DFT results

Within r2SCAN+rVV10, the reaction Al-N + NH3 → Al-NH2 + H-N of one molecule with one Al-N bond in vitreous Al₃O₃N (for cleavage of one typical Al–N bond of length 1.92 Å, Al center bound to 2 O and 2 N, departing N bound to 4 Al, angles at N of 100°, 101° and 113° to the bond) (remark: this method missed its lab check on reaction energies; a learned potential made the glass; other bonds change too; the search is unsure in glasses with a metal; includes a lasting rearrangement of the glass) is found to have a Gibbs free energy of reaction at 25 °C with each gas at 1 bar of 2.34 eV, a Gibbs free energy of reaction at 400 °C with each gas at 1 bar of 3.03 eV and a Gibbs free energy of reaction at 900 °C with each gas at 1 bar of 3.90 eV.
The reaction W-O + HF → W-F + H-O of one molecule with one W-O bond in vitreous WO₃ (for one representative 1.94 Å W–O bond, attacked W coordinated by 6 O, leaving O by 2 W, W–O–W angle 121°) was studied in r2SCAN+rVV10 (remark: this method missed its lab check on reaction energies; a learned potential made the glass; its cells are open ones, with large voids; the search is unsure in glasses with a metal; the attacked bond doesn't fully break), where its Gibbs free energy of reaction at 25 °C with each gas at 1 bar equals 0.75 eV, its Gibbs free energy of reaction at 400 °C with each gas at 1 bar equals 1.33 eV and its Gibbs free energy of reaction at 900 °C with each gas at 1 bar equals 2.08 eV.
The reaction Al-O + H2 → Al-H + H-O of one molecule with one Al-O bond in vitreous HfAl₂O₅ (one typical site, d(Al–O) = 1.79 Å, ∠Al–O–X = 107°, 109° and 110° to this bond, attacked Al coordination 4 O, leaving O coordination 2 Al + 2 Hf) was studied in r2SCAN+rVV10 (remark: this method missed its lab check on reaction energies; a learned potential made the glass; other bonds change too; the search is unsure in glasses with a metal; the attacked bond doesn't fully break), where its Gibbs free energy of reaction at 25 °C with each gas at 1 bar equals 2.56 eV, its Gibbs free energy of reaction at 400 °C with each gas at 1 bar equals 3.06 eV and its Gibbs free energy of reaction at 900 °C with each gas at 1 bar equals 3.73 eV.
The reaction Si-C + HBr → Si-Br + H-C of one molecule with one Si-C bond in amorphous hydrogenated silicon carbide (a-SiC:H) containing 42 at.% hydrogen (Si₄₀C₄₄H₆₀ model) (single typical site, bond length 1.88 Å, first shell of target Si: 4 C, of leaving C: 2 H and 2 Si, angles to the bond at C: 107°, 108°, 111°) was studied in r2SCAN+rVV10 (remark: this method missed its lab check on reaction energies; the glass is a bond-switching model), where its Gibbs free energy of reaction at 25 °C with each gas at 1 bar equals 2.04 eV, its Gibbs free energy of reaction at 400 °C with each gas at 1 bar equals 2.65 eV and its Gibbs free energy of reaction at 900 °C with each gas at 1 bar equals 3.44 eV.
Within r2SCAN+rVV10, the reaction Ta-O + CH3OH → Ta-OCH3 + H-O of one molecule with one Ta-O bond in vitreous Ta₂O₅ (at one 1.97 Å bond selected for low transition-state and product energies, attacked Ta coordinated by 6 O, leaving O by 2 Ta, Ta–O–Ta angle 171°) (remark: this method missed its lab check on reaction energies; a learned potential made the glass; other bonds change too; the search is unsure in glasses with a metal; the attacked bond doesn't fully break) is found to have a Gibbs free energy of reaction at 25 °C with each gas at 1 bar of -0.11 eV, a Gibbs free energy of reaction at 400 °C with each gas at 1 bar of 0.64 eV and a Gibbs free energy of reaction at 900 °C with each gas at 1 bar of 1.58 eV.
Within r2SCAN+rVV10, the reaction S-S + HCl → S-Cl + H-S of one molecule with one S-S bond in vitreous GeS₂ (representative site, S–S bond 2.06 Å, attacked S bound to 1 S and 1 Ge, leaving S bound to 1 S and 1 Ge at 94° to the bond) (remark: this method missed its lab check on reaction energies; a learned potential made the glass) is found to have a Gibbs free energy of reaction at 25 °C with each gas at 1 bar of 0.78 eV, a Gibbs free energy of reaction at 400 °C with each gas at 1 bar of 1.27 eV and a Gibbs free energy of reaction at 900 °C with each gas at 1 bar of 1.89 eV.
Within r2SCAN+rVV10, the reaction Si-O + HCl → Si-Cl + H-O of one molecule with one Si-O bond in normal-density amorphous SiO₂ generated by bond switching (for one representative 1.62 Å Si–O bond, attacked Si coordinated by 4 O, leaving O by 2 Si, Si–O–Si angle 127°) (remark: this method missed its lab check on reaction energies; the glass is a bond-switching model) is found to have a Gibbs free energy of reaction at 25 °C with each gas at 1 bar of 1.63 eV, a Gibbs free energy of reaction at 400 °C with each gas at 1 bar of 2.17 eV and a Gibbs free energy of reaction at 900 °C with each gas at 1 bar of 2.86 eV.
The reaction La-O + H2 → La-H + H-O of one molecule with one La-O bond in vitreous LaAlO₃ (one typical site: 2.64 Å bond, attacked La with 7 O neighbors, leaving O with 2 Al and 1 La neighbors, angles to the bond 92° and 113°) was studied in r2SCAN+rVV10 (remark: this method missed its lab check on reaction energies; a learned potential made the glass; other bonds change too; the search is unsure in glasses with a metal; the attacked bond doesn't fully break), where its Gibbs free energy of reaction at 25 °C with each gas at 1 bar equals 1.96 eV, its Gibbs free energy of reaction at 400 °C with each gas at 1 bar equals 2.46 eV and its Gibbs free energy of reaction at 900 °C with each gas at 1 bar equals 3.13 eV.
The reaction Zn-O + HCl → Zn-Cl + H-O of one molecule with one Zn-O bond in vitreous InGaZnO₄ (one typical site, d(Zn–O) = 1.95 Å, ∠Zn–O–X = 93°, 93° and 127° to this bond, attacked Zn coordination 4 O, leaving O coordination 2 Zn + 2 In) was studied in r2SCAN+rVV10 (remark: this method missed its lab check on reaction energies; a learned potential made the glass; other bonds change too; the search is unsure in glasses with a metal; the molecule falls apart with no barrier; the attacked bond doesn't fully break), where its Gibbs free energy of reaction at 25 °C with each gas at 1 bar equals 1.75 eV, its Gibbs free energy of reaction at 400 °C with each gas at 1 bar equals 2.35 eV and its Gibbs free energy of reaction at 900 °C with each gas at 1 bar equals 3.13 eV.
Within r2SCAN+rVV10, the reaction Hf-O + H2S → Hf-SH + H-O of one molecule with one Hf-O bond in vitreous HfO₂ (attack on the Hf of an HfO7 unit at one 2.12 Å bond chosen for a low saddle point, leaving O shared by 3 Hf at 103° and 141° to that bond) (remark: this method missed its lab check on reaction energies; a learned potential made the glass; other bonds change too; the search is unsure in glasses with a metal; the attacked bond doesn't fully break) is found to have a Gibbs free energy of reaction at 25 °C with each gas at 1 bar of 1.28 eV, a Gibbs free energy of reaction at 400 °C with each gas at 1 bar of 1.94 eV and a Gibbs free energy of reaction at 900 °C with each gas at 1 bar of 2.79 eV.
Within r2SCAN+rVV10, the reaction Si-O + CH3OH → Si-OCH3 + H-O of one molecule with one Si-O bond in amorphous organosilicate dielectric (SiCOH) with a CH₂ bridge fraction of 0.25 (model composition Si₃₂C₁₆O₄₈H₃₂) (one bond chosen as representative, 1.62 Å long, coordination 3 O + 1 C at the attacked Si and 2 Si at the leaving O, angle at that O 143°) (remark: this method missed its lab check on reaction energies; the glass is a bond-switching model; other bonds change too) is found to have a Gibbs free energy of reaction at 25 °C with each gas at 1 bar of 1.72 eV, a Gibbs free energy of reaction at 400 °C with each gas at 1 bar of 2.45 eV and a Gibbs free energy of reaction at 900 °C with each gas at 1 bar of 3.36 eV.
The reaction Se-Se + HF → Se-F + H-Se of one molecule with one Se-Se bond in vitreous As₂Se₃ (at one 2.35 Å bond picked for a low transition state, for a low product and as typical, with the attacked Se bonded to 1 Se and 1 As, and the leaving Se to 1 Se and 1 As at an angle of 101° to the bond) was studied in r2SCAN+rVV10 (remark: this method missed its lab check on reaction energies; a learned potential made the glass; other bonds change too; the attacked bond doesn't fully break), where its Gibbs free energy of reaction at 25 °C with each gas at 1 bar equals 1.41 eV, its Gibbs free energy of reaction at 400 °C with each gas at 1 bar equals 1.93 eV and its Gibbs free energy of reaction at 900 °C with each gas at 1 bar equals 2.59 eV.
Within r2SCAN+rVV10, the reaction Si-C + H2S → Si-SH + H-C of one molecule with one Si-C bond in non-crystalline silicon oxycarbide containing 9 atom % C but no H (simulation cell Si₄₂C₁₀O₆₄) (for cleavage of one typical Si–C bond of length 1.88 Å, Si center bound to 2 O and 2 C, departing C bound to 4 Si, angles at C of 87°, 109° and 139° to the bond) (remark: this method missed its lab check on reaction energies; the glass is a bond-switching model) is found to have a Gibbs free energy of reaction at 25 °C with each gas at 1 bar of 1.90 eV, a Gibbs free energy of reaction at 400 °C with each gas at 1 bar of 2.56 eV and a Gibbs free energy of reaction at 900 °C with each gas at 1 bar of 3.40 eV.